r2SCAN+rVV10 on rev-vdW-DF2 geometries gives an ordered monolayer of the alcohol C12H26O (R-OH → RO* + H*, R = dodecyl, H* on a surface anion) on bare rutile TiO$_2$(110) (remark: not checked against measurements; sensitive to the slab's thickness; a small difference, which magnifies errors; at one density or more, not every molecule is bonded to the surface; at one density or more, protons moved, so the layer isn't quite the equation's product) a differential reaction energy per molecule from 3.49 to 5.23 molecules/nm² (negative = favorable) of -1.3 eV.